Crystal & Space group & System & Theory & Remark & Result \\
\hline
Ga1 Hf4 N3 & P6₃/mmc & - & DFT (r2SCAN) & - & average volume per atom 13 A^3/atom \\
Ga1 O3 Ti1 & P3̄1m & - & DFT (r2SCAN) & - & shear modulus of elasticity 54 GPa; E-modulus 143 GPa \\
As1 Cu8(112) & I4/mmm & - & DFT (r2SCAN) & - & surface formation energy 1.3 J/m2 \\
Ba1 N2 Th1 & P6₃/mmc & - & DFT (PBEsol) & - & average volume per atom 19 A^3/atom \\
In4 Sb1 Te3(100) & Pm3̄m & - & r2SCAN+rVV10 & - & surface formation energy 0.4 J/m2 \\
Be1 Hg1 Se2 & I4̄2d & temperature: 300 & Boltzmann equation in PBEsol & - & directionally averaged lattice thermal conductivity κ_l at 300 K from the phonon BTE with PBEsol force constants 1.86 W/(m·K); phonon thermal conductivity κ_ph in the direction where it is lowest, from the Boltzmann equation with the PBEsol functional at 300 K 1.72 W/(m·K); max/min anisotropy ratio of κ_lat at 300 K from Boltzmann transport calculations using the PBEsol functional 1.12; mean relative phonon linewidth at 300 K (BTE, PBEsol) 2.59 %; relative contribution of phonon coherences to the lattice thermal conductivity at 300 K (BTE, PBEsol) 5.90 % \\
Sc6SbSe4 & Cmcm & - & DFT (PBEsol) & - & average volume per atom 21 A^3/atom \\
La2 Ni3 Rh1 & R3̄m & - & DFT (r2SCAN) & - & mass density 9.16 g/cm3; formation energy ΔE_cp relative to the most competing phases 42 meV per atom; cohesive energy 4.95 eV per atom; total density of states (TDOS) at E_F 0.67 per eV per atom \\
O6 Sb1 Sc1 Zn2(0001) & R3 & - & DFT (r2SCAN) & - & surface formation energy 0.6 J/m2 \\
Bi3In5S12 & P-1 & (100) surface & DFT (r2SCAN) & - & surface formation energy 0.3 J/m2 \\
Al4CO4 & Cmc21 & temperature: 300, grain: 2000 & hybrid DFT (HSE06) & - & HSE06 κ_ph(300 K) along the crystallographic c axis from the Peierls–Boltzmann equation 47.07 W/(m·K) \\
Al2 Ca3 P4 & C2/c & - & Boltzmann equation in r2SCAN & - & off-diagonal fraction κ_OD/κ_L at 300 K (BTE, r2SCAN) 13.00 %; max-to-min anisotropy ratio of the phonon thermal conductivity at 300 K from r²SCAN BTE calculations 1.33; worst-direction phonon thermal conductivity k_ph at 300 K (Boltzmann transport, r2SCAN) 2.20 W/(m·K); mean phonon Γ/ω at 300 K (r2SCAN BTE) 2.00 %; isotropic average of the lattice thermal conductivity tensor at 300 K (Boltzmann transport, r2SCAN meta-GGA) 2.64 W/(m·K); r2SCAN orientationally averaged lattice thermal conductivity κ_lat for 20 nm grains at 300 K 1.4 W/(m·K) \\
Au2 Pt3(011̄2) & R3̄m & - & DFT (r2SCAN) & perhaps lowered by a distortion & surface formation energy 1.4 J/m2 \\
La2Pd4Cu3 & Cmce & (100) surface & DFT (r2SCAN) & - & WF 3.5 eV \\
PrLuO₃ perovskite & - & - & hybrid DFT (HSE06) & 4f levels left out & calculated smallest direct gap 6.22 eV \\
Cu3 Ga1 K2 Se4 & C222 & - & r2SCAN+rVV10 & - & total magnetic moment per atom 0.0 μB per atom \\
AgMg2InSe4 & Cm & (31-3) surface & r2SCAN+rVV10 & - & surface formation energy 0.5 J/m2 \\
Cs2Ag2ZrSe4 & C222 & - & hybrid DFT (HSE06) & - & calculated smallest direct gap 3.12 eV \\
Ag1 Cu1 Sn1 Te4 Zn1 & I4̄ & - & DFT (r2SCAN) & - & average volume per atom 30 A^3/atom \\
Ge1 O8 P2 Zn1 & C2/m & - & r2SCAN+rVV10 & - & shear modulus of elasticity 72 GPa; E-modulus 173 GPa \\
F6 Mg2 Mn1 & P4₂/mnm & - & r2SCAN+U & - & shear modulus of elasticity 44 GPa; E-modulus 115 GPa \\
B1 C2 Y2(105) & I4/mmm & - & DFT (r2SCAN) & - & surface formation energy 1.7 J/m2 \\
Ca1 In3 La2 & P4/mmm & - & DFT (r2SCAN) & - & ΔH_f -0.6 eV per atom \\
SnSb2Te4 & R-3m & (0001) surface & r2SCAN+rVV10 & - & ionization potential (IP) 5.1 eV \\